First-principles data

When PbBi2Po4 in R-3m is calculated with r2SCAN+SOC, the r2SCAN band gap with spin-orbit coupling is 0.00 eV. When tetragonal AgAlSnTe4 in I-4 is calculated with r2SCAN+SOC, the r2SCAN band gap with spin-orbit coupling is 0.58 eV. We ran r2SCAN+SOC on monoclinic Li4BeO3 in Cc and found that its r2SCAN band gap with spin-orbit coupling is 5.33 eV. We ran r2SCAN+SOC on KB4O6F in Cc and found that its r2SCAN band gap with spin-orbit coupling is 6.76 eV. When monoclinic TlLa2NpO8 in P2/m is calculated with r2SCAN+SOC, the r2SCAN band gap with spin-orbit coupling is 1.05 eV. When Ba2B2O5 in P-1 is calculated with r2SCAN+SOC, the r2SCAN band gap with spin-orbit coupling is 4.51 eV. When tetragonal AuGaS2 in I-42d is calculated with r2SCAN+SOC, the r2SCAN band gap with spin-orbit coupling is 0.24 eV. We ran r2SCAN+SOC on triclinic C13H12O2 in P-1 and found that its r2SCAN band gap with spin-orbit coupling is 1.99 eV. When Cs2CdFe(CN)6 in Fm-3m is calculated with r2SCAN+SOC, the r2SCAN band gap with spin-orbit coupling is 4.68 eV. When orthorhombic Tl2Ni3S4 in Fmmm is calculated with r2SCAN+SOC, the r2SCAN band gap with spin-orbit coupling is 0.53 eV. When orthorhombic magnesium selenate in Cmcm is calculated with r2SCAN+SOC, the r2SCAN band gap with spin-orbit coupling is 4.03 eV. When InIBr in C2 is calculated with r2SCAN+SOC, the r2SCAN band gap with spin-orbit coupling is 2.23 eV. We ran r2SCAN+SOC on orthorhombic Rb5GeP3 in Pnma and found that its r2SCAN band gap with spin-orbit coupling is 1.00 eV. We ran r2SCAN+SOC on rhombohedral Bi3ScO6 in R-3 and found that its r2SCAN band gap with spin-orbit coupling is 2.56 eV. When tetragonal LiLaSbH in P4/nmm is calculated with r2SCAN+SOC, the r2SCAN band gap with spin-orbit coupling is 0.33 eV. When orthorhombic ordered Cs0.25Rb0.5Li0.25Br in Cmcm is calculated with r2SCAN+SOC, the r2SCAN band gap with spin-orbit coupling is 4.74 eV. We ran r2SCAN+SOC on orthorhombic ScSAt in Pmmn and found that its r2SCAN band gap with spin-orbit coupling is 1.08 eV. When monoclinic CsSb2O4(PO4) in C2/m is calculated with r2SCAN+SOC, the r2SCAN band gap with spin-orbit coupling is 3.07 eV. When monoclinic C7H11NO7 in P21 is calculated with r2SCAN+SOC, the r2SCAN band gap with spin-orbit coupling is 3.55 eV. We ran r2SCAN+SOC on triclinic Zr2ON2 in P1 and found that its r2SCAN band gap with spin-orbit coupling is 1.96 eV. We ran r2SCAN+SOC on cubic LiCa2MnH6 in Fm-3m and found that its r2SCAN band gap with spin-orbit coupling is 1.82 eV. When NbS2I2 in P-1 is calculated with r2SCAN+SOC, the r2SCAN band gap with spin-orbit coupling is 1.53 eV. When orthorhombic PdGeS in Pca21 is calculated with r2SCAN+SOC, the r2SCAN band gap with spin-orbit coupling is 0.26 eV. We ran r2SCAN+SOC on monoclinic Cs2Mg2Te2Se in C2/m and found that its r2SCAN band gap with spin-orbit coupling is 2.87 eV.